Computed values

formula; symmetry; functional; formation energy [eV per atom]
1T-niobium ditelluride; P3̄m1, #164; r2SCAN+rVV10; -0.51